At the DFT-r2SCAN level, a complex of Cu at an interstitial site and Y on the Hf site in baddeleyite-type HfO2 (charge 0, atom: Y with 7 O at 2.17 to 2.33 Å, part of the defect) shows a ground-state Bader charge of Y of 2.23 e.
According to ωB97M-V/C-PCM//B3LYP-D4, water attack on Si(OH)3-OH with Si–O bond rupture under aqueous conditions (1 further explicit water, in pure water, associative path) (remark: this method missed its lab check) has a Gibbs energy change ΔG for forming the prereaction complex from the separated reactants at 25 °C of 11.5 kJ mol⁻¹, a Gibbs free energy of the first transition state (Si-O bond formation) relative to the separated reactants at 25 °C of 62.7 kJ mol⁻¹, a G(adduct intermediate) − G(separated reactants) at 25 °C of 62.8 kJ mol⁻¹, a ΔG(TS2, Si–O cleavage + 2 H transfers) vs. separated reactants at 25 °C of 108.1 kJ mol⁻¹ and a ΔG of the product complex vs. separated reactants (25 °C) of 11.7 kJ mol⁻¹.
According to PBEsol on r²SCAN+rVV10 geometries, the short-circuited TiN(111)/Pca2_1-Hf0.5Zr0.5O2(001)/TiN(111) heterostructure with each electrode terminated by its Ti plane (8 cation planes thick, ordered alloy, rock-salt TiN strained to fit the film, single domain, polarization counted from cubic fluorite, with Al in place of all the outermost cations and 1/2 O removed for each outermost cation at its top interface) (remark: not checked against measurements; an interface reacted; such voltages were far off in lab checks, mostly with the wrong sign) has a built-in bias from the top-minus-bottom electron barrier difference at zero electric displacement of 0.49 V.
At the level of a collision-limit estimate on CCSD(T)//PBE0-D3(BJ), the gas-phase reaction Co(MeCp)2 → Co(MeCp) + MeCp (remark: not checked against measurements; a ground state's spin is unsure; a large T1 diagnostic; the program warned about an electronic state) shows a log10 k∞ (s⁻¹), upper bound, 200 °C of -25.7, a log10 k∞ (s⁻¹), upper bound, 300 °C of -17.6 and a log10 k∞ (s⁻¹), upper bound, 400 °C of -11.9.
At the DFT-r2SCAN level, an O atom (bonded to 3 In and 1 Ga; 3.02 Å from the defect) at interstitial H (charge -1; as a hydroxyl; nearest metals Ga at 2.4 Å, In at 2.5 Å, In at 2.7 Å, In at 2.9 Å and In at 3.0 Å) in amorphous In-Ga mixed oxide with a molar In-to-Ga ratio of 2:1 (remark: such values missed their lab check; a learned potential made the glass; the structure isn't a minimum in HSE06; it may ionize in a larger cell; metals trap two of the electrons, and in HSE06 such forms are almost never as stable as charge +1) shows a ¹⁷O quadrupolar coupling constant C_Q of 2.99 MHz and an EFG asymmetry parameter η of 0.62.
According to LAK on r²SCAN geometries, an O atom (bonded to 4 In at 2.07 to 2.40 Å) in amorphous In-Zn oxide (In:Zn = 5:1) (defect-free, quenched sample 5) (remark: such values missed their lab check; a learned potential made the glass) has a ¹⁷O quadrupolar coupling constant C_Q of 1.87 MHz.
According to DD-PBE0 on HSE06 geometries, a complex of a missing Al atom and Ge on the Al site in 2H-AlN (charge 0, spin 1, about C1 symmetry, nucleus: Ge with 4 N at 1.79 to 1.90 Å, part of the defect, 3.75 Å from the atom with the most spin) has a ⁷³Ge quadrupolar coupling constant of 35.7 MHz and a Voronoi spin population of the atom of 0.000 electrons.
At the DFT-HSE06 level, an O vacancy near the SiO2/Si0.75Ge0.25(001) interface, with Si0.75Ge0.25 strained to Si (0.1 Å into the amorphous SiO2 from interface 1, total charge +1, reaction: Si-H-Si → Si-Si + H on a nearby anion) (remark: one path at one site in one model; not checked against measurements) shows a ΔE = E_final − E_initial of 0.72 eV.
At the DFT-HSE06 level, a complex of an O interstitial and Cl on the O site in monoclinic O2Zr (charge -2, spin 1/2, on the O site with 3 Zr at a mean 2.09 Å, about C1 symmetry, nucleus: Zr with 7 O at 2.06 to 2.28 Å, 3.15 Å from the atom with the most spin) shows a Voronoi spin population of the atom of 0.151 electrons, a s-projected spin magnetization within the atom's PAW sphere of 0.011 electrons, a spin-up minus spin-down p occupation in the atom's PAW sphere of 0.001 electrons, a d-projected spin magnetization within the atom's PAW sphere of 0.106 electrons and a f-projected spin magnetization within the atom's PAW sphere of 0.001 electrons.
At the transition-state theory with Eckart tunneling on PW6B95-D3(BJ)//ωB97X-D3(BJ) level, the gas-phase abstraction AlH(CH3)2 + CF3 → Al(CH3)2 + CHF3 shows a log10 of the bimolecular rate constant in cm³/(molecule·s) at 100 °C (high-pressure limit) of -14.8, a log10 of the bimolecular rate constant in cm³/(molecule·s) at 200 °C (high-pressure limit) of -14.7, a log10 of the bimolecular rate constant in cm³/(molecule·s) at 300 °C (high-pressure limit) of -14.5 and a log10 of the bimolecular rate constant in cm³/(molecule·s) at 400 °C (high-pressure limit) of -14.4.
According to PBEsol on r²SCAN geometries, Ni diffusion via vacancies in RhSi (Pnma, No. 62) (at a Si lattice site with a paired Si vacancy, cell axes ordered b < a < c) (remark: the same calculation in r2SCAN missed its lab check) has a Q at fixed vacancy concentration of 0.26 eV.
According to DFT-HSE06, an O vacancy near the amorphous SiO2/β-Ga2O3(-201) interface (distance to interface 2 = 5.8 Å, in a-SiO2, Si coordination number 2) (remark: one site in one model; a metastable level; not converged with the cell's size; this method missed its lab check) has an Et − Ev (+1/0), a-SiO2 of 2.34 eV and a thermodynamic transition level (+1/0), energy below the conduction band minimum of amorphous SiO2 of 5.13 eV.
According to r²SCAN+rVV10, an O atom (bonded to H and C, and to In of the surface; donating an H bond to O) of intact adsorbed iPrOH on In2O3(111) (bixbyite, clean surface) (surface coverage 0.56 nm⁻²) has an O-H bond distance of 1.00 Å, an O-C bond distance of 1.45 Å, an adsorbate–surface O–In bond length of 2.39 Å, a H···O distance as donor D in D–H···O of 1.77 Å and a height relative to the topmost heavy atom of the surface before adsorption of 0.9 Å.
At the RPBE//rev-vdW-DF2 level, CH3 on the Al/Ni-terminated NiAl(110) surface at an initial Ni adatom coverage of 22.4 nm⁻² (0.94 nm² of surface per periodic cell) (remark: the same calculation in rev-vdW-DF2 missed its lab check on clean surfaces; the surface itself rearranges; the program warned about an electronic state; the layer rearranges into a lower form than its reference) shows an Ead (negative = bound) of -2.21 eV and an adsorption energy relative to that on the clean surface (positive = destabilized) of -1.09 eV.
According to ωB97M-V//ωB97X-D3(BJ), the gas-phase dissociative ionization e⁻ + TeH(OtBu) → Te(OtBu) + H⁺ + 2 e⁻ (remark: not checked against measurements) has a thermodynamic energy threshold E_thr at 0 K of 16.03 eV.
At the HSE06 ΔSCF on r²SCAN+rVV10 geometries level, an O atom (in C11H18OTi; bonded to C and Ti) of the adsorbed product of the step O-H* + O-Ti(C5Me5)(OMe)2* → (O)2Ti(C5Me5)(OMe)* + MeOH (earlier: Ti(C5Me5)(OMe)3 binds at O-H and loses OMe as MeOH) on hydroxylated anatase TiO2(001), with 4.7 terminal OH per nm² (coverage 0.78 per nm²) (remark: not checked against measurements; the real surface's full reconstruction is left out; the product may have lower forms) shows a core-level O 1s binding-energy shift (relative to O bonded to C and Ti in gaseous Ti(C5Me5)(OMe)3) of 0.61 eV.
At the LAK on r²SCAN geometries level, an O atom (bonded to 3 Ga; 2.79 Å from the defect) at an O vacancy (charge 0; the missing O was bonded to 3 Ga; nearest metals Ga at 1.7 Å, Ga at 2.2 Å, Ga at 2.2 Å, Ga at 3.4 Å and Ga at 3.5 Å) in amorphous In-Ga mixed oxide with a molar In-to-Ga ratio of 1:5 (remark: such values missed their lab check; a learned potential made the glass; includes a lasting rearrangement of the glass) shows a ¹⁷O quadrupolar coupling constant C_Q of 4.30 MHz.
According to DFT-r2SCAN, an additional F atom in a-Ta75Si25 (single-cell value, topmost saddle of the optimal percolation path, neighbors Ta (2.10 Å), Ta (2.11 Å), Ta (2.47 Å)) (remark: a learned potential made the glass) has a Bader charge QB of fluorine of -0.85 e, an approximate partial volume of F of 11.6 Å³ and a largest displacement of any host atom (here Si) of 1.14 Å.
According to DFT-HSE06, a complex of Mg on the Zn site and Ag on the Zn site in wurtzite OZn (P6_3mc, No. 186) (charge state 0, total spin 1/2, approximate point group C1) has a total spin population on the Ag atoms of 0.45 electrons, a total spin population on the Mg atoms of 0.00 electrons, a total spin population on the O atoms of 0.54 electrons and a total spin population on the Zn atoms of 0.01 electrons.
According to HISS, N on C's site with added H near the interface of SiO2 on the polar faces of 4H-SiC (3.9 Å into the 4H-SiC from interface 1, the Si face, (0001), of 4H-SiC against SiO2) (remark: one site in one model; the passivant doesn't stay bonded at the defect; its depth differs with its charge; the same calculation in HSE06 missed its lab check) has an Et − Ev (+2/0), 4H-SiC of 1.45 eV.
According to r²SCAN+rVV10, the reaction As-Se + H2 → As-H + H-Se of one molecule with one As-Se bond in As2Se3 in the amorphous state (transition state for attack on a representative 2.45 Å As–Se bond, attacked As coordinated by 3 Se, leaving Se by 2 As at 85° to that bond) (remark: a learned potential made the glass) has a QTAIM charge of the attacked As center of 0.62 e, a Bader charge of the leaving selenium of -0.39 e, a Bader charge on the attacking H atom of the molecule of -0.21 e and a Bader effective charge of the H atom that undergoes transfer of 0.13 e.
According to HSE06 on r²SCAN geometries, a Zn atom (bonded to 4 O; 3.84 Å from the defect) at an O vacancy holding one H (charge -1; as H on metal; the missing O was bonded to 1 Ga and 3 Zn; nearest metals Zn at 1.8 Å, Zn at 1.9 Å, Zn at 1.9 Å, Ga at 2.3 Å and Zn at 3.2 Å) in amorphous Ga-Zn oxide (Ga:Zn = 1:2) (remark: such values missed their lab check; a learned potential made the glass; metals trap two of the electrons, and in HSE06 such forms are almost never as stable as charge +1) has a ⁶⁷Zn C_Q of -17.1 MHz.
At the r²SCAN with semicore states level, a Ga atom (bonded to 4 O at 1.84 to 1.89 Å) in amorphous Ga2O3 (defect-free, quenched sample 5) (remark: such values missed their lab check; a learned potential made the glass) shows a ⁷¹Ga quadrupolar coupling constant C_Q of -15.0 MHz.
According to CCSD(T)//ωB97X-D3(BJ), ion-pair production in the gas phase (e + MoF5(SH) → SH⁺ + MoF5⁻ + e) (remark: not checked against measurements; a large triples correction) has a thermodynamic energy threshold E_thr at 0 K of 8.31 eV.
According to r²SCAN on r²SCAN+rVV10 geometries, intact adsorbed trisilylamine on bare Ge(100) in the p(2×2) buckled-dimer reconstruction (surface coverage 0.78 nm⁻²) (remark: at best metastable, as a reacted form is lower) has a change in vacuum level on adsorption (after minus before) of -0.65 eV.
At the DFT-PBEsol level, diffusion of the pair of substitutional S and a vacancy on Si sites in bulk C54 TiSi2 (remark: the same calculation in r2SCAN missed its lab check) shows an E_mig of 0.98 eV.
According to DFT-r2SCAN, an O atom (bonded to 3 In; 3.11 Å from the defect) at an O vacancy holding one H (charge -1; as H on metal; the missing O was bonded to 1 In and 2 Ga; nearest metals Ga at 1.8 Å, In at 2.1 Å, Ga at 2.4 Å, In at 3.0 Å and Ga at 3.6 Å) in amorphous In-Ga mixed oxide with a molar In-to-Ga ratio of 1:2 (remark: such values missed their lab check; a learned potential made the glass; it may ionize in a larger cell; metals trap two of the electrons, and in HSE06 such forms are almost never as stable as charge +1) has a ¹⁷O quadrupolar coupling constant C_Q of 3.53 MHz and an EFG asymmetry parameter η of 0.39.
According to DD-PBE0 on HSE06 geometries, a complex of S on a lattice site and Mg on a lattice site in C (Fd-3m, No. 227) (charge -1, spin 1/2, about Cs symmetry, nucleus: C with 4 C at 1.53 to 1.55 Å, 2.52 Å from the atom with the most spin, mean of 2 alike) (remark: this charge is never the stable one; probably depends on the cell's size) has an isotropic HFCC for ¹³C of 25.4 MHz, an axial component b of the carbon-13 hyperfine tensor (A∥ = a + 2b) of 0.56 MHz and a Voronoi spin population of the atom of 0.018 electrons.
According to PBEsol on HSE06 geometries, a complex of Sc on the Ga site and Mn on the Ga site in hexagonal GaN (charge -1, spin 5/2, about Cs symmetry, nucleus: Sc with 4 N at 2.02 to 2.07 Å, part of the defect, 3.2 Å from the atom with the most spin) (remark: transition-metal guests' couplings missed their lab check) has an a_iso(⁴⁵Sc) of 0.43 MHz and a (A∥ − a_iso)/2 for the ⁴⁵Sc nucleus of 0.52 MHz.
According to DFT-PBEsol, an Os adatom on W(110) (remark: the same calculation in r2SCAN+rVV10 missed its lab check on barriers) has a surface migration energy by the hopping mechanism, easiest direction of 1.038 eV.
At the B2GP-PLYP-D3(BJ)//ωB97X-D3(BJ) level, the gas-phase dissociative ionization of MoCl5(py) forming the MoCl5⁺ ion and neutral pyridine plus 2 e⁻ (py: pyridine) (remark: not checked against measurements) shows a thermodynamic energy threshold E_thr at 0 K of 10.12 eV.
According to r²SCAN+rVV10, Li on the Pb site in rock-salt PbSe has a Bader charge on Li for defect charge state q = -1 of 0.91 e.